Calculated properties

Calculations on a MgNiO3(100) slab (space group Pnma) (5.1 Å thick layer) with AM05 yield an electron affinity of 5.4 eV. With rVV10, we obtain for a nanosheet of silicon phosphide (space group R3m) (number of layers: 1) an electron affinity of 4.5 eV. Calculations on a Ga5AlN3Sb3(010) slab (space group Cm) (5.6 Å thick layer) with DFT (PBEsol) yield an electron affinity of 4.3 eV. Calculations on a SnHg3Se4(010) slab (space group Pmn21) (15.0 Å thick layer) with SCAN+rVV10 yield an electron affinity of 4.0 eV. With HSEsol+SOC, we obtain for a (11-20) film of MgLa2HfO6 (about 11 Å thick, with S for the outermost O) an electron affinity of 3.6 eV. Calculations on a nanosheet of Ca2PbI6 (space group P-31m) (3 layers thick) with DFT-LDA yield an electron affinity of 3.4 eV. Calculations on an ordered CaSe0.8Te0.2(001) slab (space group I4/m) (11.9 Å thick layer) with DFT (PBEsol) yield an electron affinity of 2.9 eV. With PBEsol+D3(BJ), we obtain for an ordered Cd0.2Zn0.8Se0.2Te0.8(11-20) slab (space group R3m) (8.6 Å thick layer) an electron affinity of 3.8 eV. With DFT (PBEsol), we obtain for a CsAlTe2(100) slab (space group C2/c) (11.1 Å thick layer) an electron affinity of 2.8 eV. Calculations on a CaLa2ZrO6(010) slab (space group P21/c) (9.0 Å thick layer) with hybrid DFT (HSE06) yield an electron affinity of 1.7 eV. Calculations on an In2AlAs3(10-10) slab (space group P63mc) (7.3 Å thick layer) with DFT-LDA yield an electron affinity of 4.1 eV. Calculations on a nanosheet of antimony sulfide (space group P21/m) (2 layers thick) with HSE06+D3(BJ) yield an electron affinity of 3.9 eV. With SG4, we obtain for a Bi2Te2Se(010) slab (space group P21/m) (8.7 Å thick layer) an electron affinity of 4.6 eV. Calculations on an AlB2PAs2(100) slab (space group Imm2) (5.3 Å thick layer) with HSE12s yield an electron affinity of 5.6 eV. Calculations on a Rb2ZrCl4Br2(101) slab (space group I4/m) (6.0 Å thick layer) with DFT-LDA yield an electron affinity of 3.7 eV. With HISS, we obtain for an AcBr2I(100) slab (space group Cmcm) (9.6 Å thick layer) an electron affinity of 2.6 eV.